First-principles data

At the r2SCAN meta-GGA level, Sc₆AsS₃ (P2₁/m) shows a resistivity at 300 K of a square wire 8 nm wide in r2SCAN, with any correction for spin-orbit coupling of 158.9 μΩ cm, a Drude lifetime of the electrons at 300 K in r2SCAN, with any correction for spin-orbit coupling of 11.4 fs, a phonon-limited resistivity at 77 K by Ziman's formula in r2SCAN, with any correction for spin-orbit coupling of 20.76 μΩ cm, a plasma energy in r2SCAN, with any correction for spin-orbit coupling of 1.70 eV, a rise of the phonon-limited resistivity with temperature at 300 K in r2SCAN, with any correction for spin-orbit coupling of 0.374 % per K and a ratio of the highest to the lowest resistivity by direction in r2SCAN, with any correction for spin-orbit coupling of 1.41.

According to r2SCAN meta-GGA, V₆Mo₅Al (Immm) has a resistivity at 300 K of a square wire 8 nm wide in r2SCAN, with any correction for spin-orbit coupling of 35.1 μΩ cm, a Drude lifetime of the electrons at 300 K of 11.3 fs, a phonon-limited resistivity at 77 K by Ziman's formula in r2SCAN, with any correction for spin-orbit coupling of 2.64 μΩ cm, a plasma energy in r2SCAN of 4.15 eV, a rise of the phonon-limited resistivity with temperature at 300 K in r2SCAN, with any correction for spin-orbit coupling of 0.388 % per K and a ratio of the highest to the lowest resistivity by direction in r2SCAN, with any correction for spin-orbit coupling of 1.26.

According to r2SCAN meta-GGA, Li3Pd4Cu2 (P-3m1) has a resistivity at 300 K of a square wire 8 nm wide in r2SCAN, with any correction for spin-orbit coupling of 19.0 μΩ cm, a Drude lifetime of the electrons at 300 K of 31.7 fs, a phonon-limited resistivity at 77 K by Ziman's formula in r2SCAN, with any correction for spin-orbit coupling of 1.08 μΩ cm, a plasma energy in r2SCAN of 4.69 eV, a rise of the phonon-limited resistivity with temperature at 300 K in r2SCAN, with any correction for spin-orbit coupling of 0.377 % per K and a ratio of the highest to the lowest resistivity by direction in r2SCAN, with any correction for spin-orbit coupling of 1.01.

According to r2SCAN meta-GGA, Ti2CN (R-3m) has a resistivity at 300 K of a square wire 8 nm wide in r2SCAN, with any correction for spin-orbit coupling of 24.1 μΩ cm, a Drude lifetime of the electrons at 300 K in r2SCAN, with any correction for spin-orbit coupling of 9.4 fs, a phonon-limited resistivity at 77 K by Ziman's formula in r2SCAN, with any correction for spin-orbit coupling of 0.59 μΩ cm, a plasma energy in r2SCAN, with any correction for spin-orbit coupling of 6.33 eV, a rise of the phonon-limited resistivity with temperature at 300 K in r2SCAN, with any correction for spin-orbit coupling of 0.498 % per K and a ratio of the highest to the lowest resistivity by direction in r2SCAN, with any correction for spin-orbit coupling of 1.06.

According to r2SCAN meta-GGA, RhCuGa₂ (Cmme) has a resistivity at 300 K of a square wire 8 nm wide in r2SCAN, with any correction for spin-orbit coupling of 61.6 μΩ cm, a Drude lifetime of the electrons at 300 K of 38.08 fs, a phonon-limited resistivity at 77 K by Ziman's formula in r2SCAN, with any correction for spin-orbit coupling of 3.79 μΩ cm, a plasma energy in r2SCAN of 2.27 eV, a rise of the phonon-limited resistivity with temperature at 300 K in r2SCAN, with any correction for spin-orbit coupling of 0.363 % per K and a ratio of the highest to the lowest resistivity by direction in r2SCAN, with any correction for spin-orbit coupling of 1.57.

According to r2SCAN meta-GGA, CaNbO₃ (Pnma) has a resistivity at 300 K of a square wire 8 nm wide in r2SCAN, with any correction for spin-orbit coupling of 35.8 μΩ cm, a Drude lifetime of the electrons at 300 K in r2SCAN, with any correction for spin-orbit coupling of 12.8 fs, a phonon-limited resistivity at 77 K by Ziman's formula in r2SCAN, with any correction for spin-orbit coupling of 1.53 μΩ cm, a plasma energy in r2SCAN, with any correction for spin-orbit coupling of 4.06 eV, a rise of the phonon-limited resistivity with temperature at 300 K in r2SCAN, with any correction for spin-orbit coupling of 0.464 % per K and a ratio of the highest to the lowest resistivity by direction in r2SCAN, with any correction for spin-orbit coupling of 1.24.

At the r2SCAN meta-GGA level, ScIn2S4 (R-3m) shows a resistivity at 300 K of a square wire 8 nm wide in r2SCAN, with any correction for spin-orbit coupling of 278.2 μΩ cm, a Drude lifetime of the electrons at 300 K in r2SCAN, with any correction for spin-orbit coupling of 3.3 fs, a phonon-limited resistivity at 77 K by Ziman's formula of 59.29 μΩ cm, a plasma energy in r2SCAN, with any correction for spin-orbit coupling of 2.23 eV, a rise of the phonon-limited resistivity with temperature at 300 K in r2SCAN, with any correction for spin-orbit coupling of 0.351 % per K and a ratio of the highest to the lowest resistivity by direction in r2SCAN, with any correction for spin-orbit coupling of 1.90.

At the r2SCAN meta-GGA level, Sc₅Ga₂O₂ (Imma) shows a resistivity at 300 K of a square wire 8 nm wide in r2SCAN, with any correction for spin-orbit coupling of 90.4 μΩ cm, a Drude lifetime of the electrons at 300 K in r2SCAN, with any correction for spin-orbit coupling of 11.1 fs, a phonon-limited resistivity at 77 K by Ziman's formula of 20.92 μΩ cm, a plasma energy in r2SCAN, with any correction for spin-orbit coupling of 1.87 eV, a rise of the phonon-limited resistivity with temperature at 300 K in r2SCAN, with any correction for spin-orbit coupling of 0.370 % per K and a ratio of the highest to the lowest resistivity by direction in r2SCAN, with any correction for spin-orbit coupling of 3.48.

According to r2SCAN meta-GGA, cubic perovskite BaNbO₃ has a resistivity at 300 K of a square wire 8 nm wide in r2SCAN, with any correction for spin-orbit coupling of 20.6 μΩ cm, a Drude lifetime of the electrons at 300 K in r2SCAN, with any correction for spin-orbit coupling of 22.6 fs, a phonon-limited resistivity at 77 K by Ziman's formula of 0.51 μΩ cm, a plasma energy in r2SCAN, with any correction for spin-orbit coupling of 4.67 eV, a rise of the phonon-limited resistivity with temperature at 300 K in r2SCAN, with any correction for spin-orbit coupling of 0.504 % per K and a ratio of the highest to the lowest resistivity by direction in r2SCAN, with any correction for spin-orbit coupling of 1.00.